Ga (Cmcm), (101) top surface, current along [10-1], single crystal with fully diffuse surfaces / r2SCAN + a Boltzmann size-effect model (remark: the lattice has imaginary phonons at 295 K in one or more functionals) / thin-film resistivity at 295 K (5 nm thick) 17.5 μΩ cm / thin-film resistivity at 295 K (10 nm thick) 13.4 μΩ cm / thin-film resistivity at 295 K (20 nm thick) 11.3 μΩ cm
product complex of the gas-phase reaction Hf(CH3O)3Cp + Si(OH)(NH2)3 → Hf(OSi(NH2)3)(CH3O)2Cp + CH3OH, singlet; second reactant: a molecular model of a silanol on nitride; surface modeled: silicon nitride / ωB97X-D3(BJ) / Hf-O distance (bond that the reaction breaks) 2.36 Å / Hf-O Mayer bond order (bond that the reaction breaks) 0.30 / H-O distance (bond that the reaction breaks) 2.52 Å / H-O Mayer bond order (bond that the reaction breaks) 0.00 / Hf-O distance (bond that the reaction forms) 2.02 Å / Hf-O Mayer bond order (bond that the reaction forms) 0.82
the reaction Pt(CH2CHCH2)2(g) + SiH2I2(g) → PtSi(s) + 2 CH3CHCH2(g) + I2(g) / ωB97M-V with measured sublimation enthalpies and rev-vdW-DF2's formation energy of the solid (remark: this method missed its lab check) / reaction enthalpy at 298 K -2.31 eV
nickel monoaluminide (#221), interstitial Ar (Ar_i) diffusion / r2SCAN + harmonic transition-state theory (remark: not checked against measurements; the small cell strains the interstitial, raising its energy; the small cell strains the saddle, raising its energy; most of the impurity would be trapped at vacancies, so a measured diffusivity would be lower) / log10 of the diffusivity in m²/s (100 °C) -9.4 / log10 of the diffusivity in m²/s (400 °C) -8.4 / log10 of the diffusivity in m²/s (800 °C) -7.9 / activation energy of diffusion (Arrhenius slope at 400 °C) 0.16 eV / log10 of the diffusion prefactor D0 in m²/s (400 °C) -7.2